First-principles data

Crystal, Space group, Case, Functional, Remark, Result
"interstitial O in loosely packed, low-density amorphous InGaZnO4 (5.24 g/cm³)", -, "at a site where it rests at charge 0 as a peroxide ion, with O bonded to Ga at 1.94 Å, Ga at 1.97 Å, and O bonded to Zn at 1.97 Å, In at 2.34 Å", HISS, "a learned potential made the glass; not checked against measurements, and a related check on crystals missed; a single hole may be bound too weakly; one site in one model; includes a lasting rearrangement of the glass", transition level ε(-/0) measured down from the CBM 1.22 eV; transition level ε(2-/-) measured down from the CBM 1.34 eV; transition level ε(-/0) measured from the VBM 2.31 eV; transition level ε(2-/-) measured from the VBM 2.19 eV
bare Mo(110), -, "C atom (bonded to 2 H and 2 C) of intact adsorbed (2,4-dimethylpentadienyl)(ethylcyclopentadienyl)ruthenium, coverage 0.89 per nm²", r2SCAN+rVV10, "partly dissociated, with a bond stretched by over 18%", r(C-H) 1.09 Å; shortest C–C bond length 1.50 Å; length of the longest carbon–carbon bond 1.53 Å; vertical position with respect to the top non-H surface atom prior to adsorption 5.3 Å
α-cristobalite SiO2(101) with 4.9 single silanols per nm², -, "band of the antisymmetric Si-O stretch of O bonded to two Si (mixed with the rock of CH3 bonded to N; one mode per cell) at the reacting site after the step O-H* + SiMe2(NMe2)2 → O-SiMe(NMe2)2* + CH4, 1.6 nm² cell", DFT-PBEsol, not checked against measurements; the product may have lower forms, IR band intensity per simulation cell (electric field along the surface normal) 290 km/mol
"fluorinated monoclinic HfO2(001) with 7.6 bridging fluorine atoms per nm², after adsorbing 0.9 HF molecules per nm²", -, 1.05 nm² cell, r2SCAN+rVV10, the starting surface has a lower form, back bonds broken per computational cell 0.0
"GeH2 adsorbed on hydroxylated α-Al2O3(0001), with 15.3 bridging OH per nm²", -, "coverage 0.73 per nm², intact", ωB97M-V//r2SCAN+rVV10, not checked against measurements, Ead (negative values indicate attraction to the surface) -1.48 eV
(111)-oriented silicon passivated with one hydrogen atom on each topmost atom, -, "ordered monolayer of the alkene C6H12 (Si-H* + R-CH=CH2 → Si-CH2CH2R*, R = butyl), 5.21 molecules per nm², 2 per cell", rev-vdW-DF2, this kind of calculation missed its lab check; such changes were mostly too negative, Φ_coated − Φ_uncoated (step in E_vac at zero band bending) -0.90 eV
Ge, P63/mmc, "Se on Ge's site at the I3 (T2) stacking fault on (0001), charge 0, relative to its site in the bulk", PBEsol on rescaled r2SCAN geometries (VASP), not checked against measurements, "E_seg (hexagonal stacking, 1.2 Å from the fault midplane) 0.094 eV; E_seg (cubic stacking, 2.1 Å from the fault midplane) 0.047 eV"
"initially bare Cu(100), after adsorbing 7.9 N per nm²", -, 1.01 nm² cell, r2SCAN+rVV10, -, "⟨q_Bader⟩ before modification, surface Cu sites taking up 2 added N -0.02 e; mean net atomic charge (Bader) after modification, surface Cu with 2 added N neighbors 0.53 e; ⟨d(Cu–Cu)⟩ of the intact back bonds before modification for surface Cu bonded to 2 of the added N atoms 2.499 Å; dbb(Cu–Cu), mean over intact back bonds, after modification, surface Cu bonded to 2 added N 2.577 Å"
zinc-blende carborundum, -, "Cu in an interstitial position (Cu_i), charge +1, no free-carrier scattering", r2SCAN + T-matrix and Boltzmann transport, "this method missed its lab check on dopants that give free carriers; the defect's scattering is probably a little low; may not be converged in the phonon mesh; rough, as it's largely extrapolated to long waves", "κph (T = 300 K, n_def = 1 × 10²¹ cm⁻³) 84.1 W/mK"
vacuum-separated Hf0.5Zr0.5O2 (201) slab containing 5 cation planes and constructed from the antipolar orthorhombic structure (space group Pbca), -, "indexed on a 10.0 × 5.2 × 5.1 Å cell, Hf and Zr in alternate planes, bare", one-shot HSE06 on r2SCAN+rVV10 orbitals and geometries, not checked against measurements, parent bulk phase energy with the monoclinic (P21/c) bulk set to zero 54.8 meV per cation
reaction Rh(acac)(CO)* → Rh(CO)* + acac* on Al/Rh-terminated RhAl(110), -, acac: acetylacetonate, rev-vdW-DF2, this method puts whole depositions too far uphill, ΔEr (each adsorbed species calculated separately) 0.28 eV
a-Si3N4 with 4.3 NH2/nm² and 4.3 NH/nm², -, "RuO4 adsorbed on a full inhibitor layer of pivalic acid (bound by tBuCOOH + NH2* → C5H9O2* + NH3; 3.4 per nm²), less one molecule per cell,, 1.16 nm² cell, gas at 10 Pa", transition-state theory on HSE06-D3(BJ)//r2SCAN+rVV10, not checked against measurements; one patch of a glass that a learned potential made; the slab has a lower form; with estimated vibrations, "log10 θ_mol,eq (fractional, non-reactive) at 250 °C -5.7"
CN* → C* + N* on N-precovered Rh(111) (6.0 N/nm²), -, 1.01 nm² cell, optB88-vdW//rev-vdW-DF2, the same calculation in rev-vdW-DF2 missed its lab check on clean surfaces' barriers; the layer has a lower arrangement that the search missed, "Ea from the adsorbed reactant 2.37 eV; change in transition-state energy from the clean surface, with both energies relative to the gas 1.31 eV"
nickel monosilicide (NiSi), Pnma, "O atoms randomly occupying interstitial sites, 6.2 per 100 lattice sites", r2SCAN on PBEsol geometries, "a cell changed shape, which a film might not allow; not fully relaxed", rough proportion of the projected density of states (PDOS) at the Fermi energy due to nickel 81 %; rough proportion of the projected density of states (PDOS) at the Fermi energy due to silicon 17 %; rough proportion of the projected density of states (PDOS) at the Fermi energy due to oxygen 2 %
a-In–Ga–Zn–O with cation ratio In:Ga:Zn = 1:3:6, -, "O atom (bonded to 2 Ga and 1 Zn; 3.30 Å from the defect) at interstitial H (charge +1; as a hydroxyl; nearest metals Ga at 2.4 Å, Zn at 2.4 Å, Zn at 2.6 Å, Ga at 3.2 Å and Zn at 3.4 Å)", LAK on r2SCAN geometries, such values missed their lab check; a learned potential made the glass, ¹⁷O quadrupolar coupling constant C_Q 4.98 MHz
180° ferroelectric domain wall lying in the (11-20) plane of wurtzite InN, -, "the armchair inversion boundary, at +2% biaxial strain across the polar axis", DFT-r2SCAN, not checked against measurements; one structure has almost no gap, "domain wall energy 213.8 mJ/m²; energy barrier for domain-wall motion by one step, per unit area 161.3 mJ/m²"